r2SCAN shifted to the HSE06 gap run on tetragonal CaGd₄ON₄ (I4/m, No. 87) finished: refractive index at long wavelengths = 2.84, electronic permittivity = 8.09, refractive index at 589 nm = 2.85, birefringence at long wavelengths = 0.111, birefringence at 589 nm = 0.007, onset of direct absorption at 1 per μm = 1.13 eV